Calculated properties

With PBEsol on HSE06 geometries, we obtain for the model's 10 Si atoms bonded to three N and one O in the amorphous Si3N4 in a stack of SiO2/Si3N4 interface (remark: atoms' shifts narrowly missed their lab check; one small model of the interface; the frozen core made Si's shifts 12% too large in test molecules) a mean initial-state Si 2p binding-energy shift (relative to the mean line inside the amorphous Si3N4) of 0.12 eV, a lowest initial-state Si 2p binding-energy shift (relative to the mean line inside the amorphous Si3N4) of -0.35 eV and a highest initial-state Si 2p binding-energy shift (relative to the mean line inside the amorphous Si3N4) of 0.49 eV.
With PBEsol ΔSCF on r2SCAN+rVV10 geometries, we obtain for a C atom (bonded to H and 2 C; one of 3 alike) of intact adsorbed pyridine on amorphous Al2O3 surface at a coverage of 7.2 F atoms per nm² (adsorption density 0.90 nm⁻²) (remark: not checked against measurements; one small patch, and a learned potential made the glass; the surface is metastable, as it has a lower form) a core-level C 1s binding-energy shift (relative to C bonded to H and 2 C in gaseous pyridine, 1.39 and 1.39 Å from its heavy neighbours) of 1.27 eV.
Calculations on the reaction SiCl* → Cl* + Si* on Cu(111) with rev-vdW-DF2 (remark: this method missed its lab check) yield an activation barrier from the adsorbed reactant of 0.59 eV.
Calculations on PtAg3 (Pm-3m) (geometry optimized at the r²SCAN level) with r2SCAN+SOC + Boltzmann transport with a constant relaxation time (remark: the same calculation in r2SCAN missed its lab check on Hall coefficients for a constant mean free path) yield an ordinary weak-field Hall coefficient at 295 K (negative if electron-like) of -1.62 ×10⁻¹⁰ m³/C.
Calculations on substitutional defect P_S in an unsupported GaS sheet one monolayer thick with DFT-HSE06 (remark: a charge is only barely stable) yield a most stable charge with Fermi level in mid gap of -1 e, a highest stable charge of 1 e and a lowest stable charge of -1 e.
Calculations on an O atom (bonded to 1 In and 3 Ga; to 1 In and 2 Ga without the defect; 2.84 Å from the defect) at interstitial H (charge -1; as H on metal; nearest metals Ga at 1.6 Å, Ga at 1.7 Å, Ga at 2.9 Å, Ga at 3.1 Å and Ga at 3.2 Å) in amorphous In-Ga-Zn oxide (In:Ga:Zn = 1:4:1) with HSE06 on r2SCAN geometries (remark: such values missed their lab check; a learned potential made the glass; usually not the lowest form at this charge) yield a quadrupole coupling C_Q of ¹⁷O of 2.39 MHz.
Calculations on an O atom (bonded to 2 Ga and 1 Zn; 2.08 Å from the defect) at interstitial H (charge -1; as a hydroxyl; nearest metals Zn at 2.5 Å, In at 2.7 Å, Ga at 2.9 Å, In at 3.0 Å and In at 3.0 Å) in InGaZnO4 quenched into the amorphous state at 270 K ps⁻¹ with DFT-r2SCAN (remark: not checked against measurements; a learned potential made the glass; it may ionize in a larger cell; metals trap two of the electrons, and in HSE06 such forms are almost never as stable as charge +1; without the cell's charged background, about 0.2 eV higher per unit of positive charge; with the core hole its sign may differ) yield an initial-state O 1s binding-energy shift (relative to its element's mean in the defect-free film) of 0.42 eV and an initial-state O 1s binding-energy shift (relative to the same atom without the defect) of 0.22 eV.
With r2SCAN+rVV10 on rescaled rev-vdW-DF2 geometries, we obtain for a single molybdenum atom substituted into the tungsten lattice 4.4 Å beneath the (110) face (remark: the same calculation in rev-vdW-DF2 missed its lab check on pure metals) a substitution energy (Mo taken from solid Mo, W returned to solid W) of -0.03 eV.
With LAK on r2SCAN geometries, we obtain for an O atom (bonded to 4 In; 2.85 Å from the defect) at an O vacancy (charge 0; the missing O was bonded to 1 In and 2 Ga; nearest metals Ga at 1.6 Å, In at 1.6 Å, Ga at 2.7 Å, Ga at 3.0 Å and In at 3.2 Å) in amorphous In-Ga mixed oxide with a molar In-to-Ga ratio of 1:1 (remark: such values missed their lab check; a learned potential made the glass) a quadrupole coupling C_Q of ¹⁷O of 1.58 MHz.
Calculations on a free-standing 0.46 nm diameter [100] nanowire of Mo2N (I41/amd) (6 atoms per repeat, as Mo4N2, 300 K, current along the wire) with DFT-r2SCAN (remark: not checked against measurements; magnetic here, unlike the bulk, perhaps spuriously; another spin state competes) yield a ballistic conductance (Fermi level shifted by -0.2 eV) of 2.21 G₀, a ballistic conductance (Fermi level shifted by -0.1 eV) of 2.48 G₀, a ballistic conductance (Fermi level shifted by +0.1 eV) of 1.61 G₀ and a ballistic conductance (Fermi level shifted by +0.2 eV) of 1.87 G₀.
Calculations on La-substituted Al0.83Sc0.17N in the rocksalt structure (La cation-site fraction 2.08%) (fully relaxed Al39Sc8LaN48 supercell, one special quasi-random structure) with r2SCAN+rVV10 (remark: the same calculation in HSE06 missed its lab check) yield a calculated band gap (counting any defect levels) of 1.82 eV.
Calculations on an isolated neutral B–Ag atom pair (lowest electronic state found, unrestricted calculation) with scalar-relativistic Hartree-Fock (remark: unlike r2SCAN's) yield a net number of unpaired spins (0.6 Å apart) of 4, a net number of unpaired spins (0.7 Å apart) of 2, a net number of unpaired spins (0.8 Å apart) of 2, a net number of unpaired spins (0.9 Å apart) of 2, a net number of unpaired spins (1 Å apart) of 2 and a net number of unpaired spins (1.1 Å apart) of 2.
Calculations on an O atom (bonded to 2 Ga and 1 Zn; 3.11 Å from the defect) at interstitial H (charge -1; as a hydroxyl; nearest metals Ga at 2.5 Å, Zn at 2.5 Å, Ga at 2.6 Å, In at 3.0 Å and Zn at 3.4 Å) in amorphous In-Ga-Zn oxide (In:Ga:Zn = 1:3:2) with HSE06 on r2SCAN geometries (remark: such values missed their lab check; a learned potential made the glass; metals trap two of the electrons, and in HSE06 such forms are almost never as stable as charge +1) yield a quadrupole coupling C_Q of ¹⁷O of 5.46 MHz.
With DD-RSH-CAM, we obtain for In on Li's site in ferroelectric LiNbO3 (R3c) an emission width at 300 K (hole capture at charge +1) of 0.68 eV.
Calculations on Tl (Fm-3m) (r2SCAN structure) with DFT-PBEsol (remark: the lattice has imaginary phonons at 295 K in one or more functionals) yield a product ρλ of resistivity and mean free path (constant mean free path) of 8.08 ×10⁻¹⁶ Ω m².
Calculations on the aqueous cleavage of the Si-O bond of Si(OH)2-O in the ring Si(OH)2O(Si(OH)2O)3 (a cluster model of SiO2) by F⁻ (explicit solvation by 3 further H2O, 1 mol dm⁻³ etchant, by an associative mechanism) with ωB97M-V/C-PCM//B3LYP-D4 (remark: this method missed its lab check) yield a Gibbs energy barrier at 25 °C (largest rise from the reactants or any minimum reached first) of 51.4 kJ/mol and a log10 of the Eyring rate per bond in s⁻¹ (25 °C, 1 mol/L of etchant) of 3.8.
With r2SCAN on HSE06 geometries, we obtain for N on O's site in β-Ga2O3 (C2/m) (charge 0, spin 1/2, on the O site with 3 Ga at a mean 1.87 Å, about Cs symmetry, nucleus: N with 3 Ga at 1.88 to 1.96 Å, part of the defect and with the most spin) a quadrupole coupling eQVzz/h of ¹⁴N of 4.05 MHz and a net spin on the atom (in its Voronoi cell) of 0.869 electrons.
With r2SCAN+rVV10//PBE0-D3(BJ), we obtain for the gas-phase reaction Al(C2H5)2(CH3O) → Al(C2H5)(CH3O) + C2H5 (remark: not checked against measurements) a reaction enthalpy at 298 K of 288.0 kJ/mol.
With HSE06-D3//r2SCAN+rVV10, we obtain for SiH4 on the rutile GeO2 (110) surface, bare (molecular adsorption, coverage 0.93 nm⁻²) (remark: not checked against measurements; depends on the slab's thickness; at best metastable, as a reacted form is lower in r2SCAN+rVV10) an adsorption energy (negative if bound) of -0.57 eV.
With CCSD(T)//ωB97X-D3(BJ), we obtain for gaseous TiHCl (name: chlorohydridotitanium) (remark: not checked against measurements; a ground state's spin is unsure) an adiabatic electron affinity of 0.86 eV and an anion vertical detachment energy of 1.01 eV.
Calculations on the SbO2 + F⁻ channel of DEA to gaseous SbO2F with ωB97M-V//ωB97X-D3(BJ) (remark: not checked against measurements; unsure, as CCSD(T) disagrees) yield a thermochemical threshold energy at 0 K of 0.22 eV.
With DFT-PBEsol, we obtain for ZrO2:(Ta,N) in the polar Pca2₁ phase, 12.5% cation-site Ta and 6.25% anion-site N (fully relaxed Zr28Ta4O60N4 supercell, one special quasi-random structure) (remark: not checked against measurements) a mean optical permittivity of 5.89.
Calculations on the ligand-dissociation step Ru(CH3C(CH)CHC(CH2)CH3)* ⟶ Ru* + CH3C(CH)CHC(CH2)CH3* at the Ru(10-15) surface with rev-vdW-DF2 (remark: this method missed its lab check; the barrier may be far too high, as the path may not begin at the reactant's lowest pose) yield an activation barrier from the adsorbed reactant of 1.44 eV.
With rev-vdW-DF2, we obtain for SiBrCl adsorbed on the Si-terminated Mo3Si(110) surface (remark: this method missed its lab check) a formation energy (against HCl(g), SiH4(g), HBr(g) and H2(g)) of -2.69 eV.
With DFT-r2SCAN, we obtain for wurtzite Al0.75Sc0.25N with La on 8.33% of the cation sites ((0001) film at +2% biaxial strain, one quasi-random Al32Sc12La4N48 cell, single domain) (remark: not checked against measurements) an elastic constant C11 of 251 GPa, an elastic constant C12 of 120 GPa, an elastic constant C13 of 115 GPa, an elastic constant C33 of 200 GPa and an elastic constant C44 of 93 GPa.
Calculations on a Ga atom (bonded to 5 O at 1.88 to 2.01 Å) (the higher in coupling of 2 such) in amorphous Ga-Zn mixed oxide with a molar Ga-to-Zn ratio of 5:1 (pristine, quenched model 1) with HSE06 on r2SCAN geometries (remark: such values missed their lab check; a learned potential made the glass) yield a quadrupole coupling C_Q of ⁷¹Ga of 21.8 MHz.
With RPBE//r2SCAN+rVV10, we obtain for the etch step (*O)3SiF + HF(g) + HF(g) → (*O)2SiF2 + *OH + HF(g) (HF breaking the Si-O back bond, with a second HF as the proton's relay) on α-cristobalite SiO2(101) with 4.9 F per nm² (1.63 nm² cell) (remark: not checked against measurements) a co-adsorption energy of both molecules before reaction (negative if bound) of -0.18 eV, a reaction energy (from the separated reactants to the separated products) of 0.66 eV, a reaction energy (from the separated reactants to the separated products, at the best site found) of -0.03 eV and a reaction energy (from the separated reactants to the adsorbed products, before desorption) of 0.51 eV.
Calculations on tetragonal (P42/nmc) Hf0.5Zr0.5O2 doped with 6.25 at.% Te (cation basis) (fully relaxed Hf15Zr15Te2O64 supercell, one special quasi-random structure) with DFT-r2SCAN (remark: the same calculation in r2SCAN+rVV10 missed its lab check) yield an energy relative to the polar Pca21 phase of 68.1 meV per formula unit.
With r2SCAN+rVV10, we obtain for atomic H adsorbed on bare CoSi2(111), ending in a Si-Co-Si trilayer (coverage 0.91 per nm²) a shortest bond from adsorbate H to surface Co of 1.59 Å.
Calculations on the amorphous form of Ti42C17N41 (non-spin-polarized, neighbour cutoff = sum of covalent radii + 0.45 Å) with DFT-r2SCAN (remark: a learned potential made the glass) yield a mean number of C neighbours of C of 1.03, a mean number of N neighbours of C of 0.35, a mean number of Ti neighbours of C of 3.98, a mean number of C neighbours of N of 0.14, a mean number of Ti neighbours of N of 4.38 and a mean number of C neighbours of Ti of 1.59.
With r2SCAN+rVV10, we obtain for a 4-atom Ir cluster on Ti(0001) (lowest form found, unreacted with the surface) (remark: this method missed its lab check; the slab's magnetism may be an artefact) a binding energy per atom against isolated adatoms (positive if bound) of 0.18 eV, an energy to detach one atom as an isolated adatom of 0.32 eV, an energy per atom relative to the bulk metal of -0.64 eV, a binding energy per atom against free atoms (positive if bound) of 8.22 eV and an energy to split into adsorbed clusters of 2 and 2 atoms of 0.44 eV.
With optB88-vdW//rev-vdW-DF2, we obtain for CH2C(O)O adsorbed on Ir(111) precovered with 9.7 O per nm² (1.03 nm² cell) (remark: the same calculation in rev-vdW-DF2 missed its lab check on clean surfaces; the layer rearranges into a higher form than its reference, and a lower one may exist; the search may have missed a lower arrangement of the layer) a formation energy (against CH4(g), H2O(g) and H2(g)) of 3.39 eV and a change in adsorption energy from the clean surface (positive if weaker) of 1.19 eV.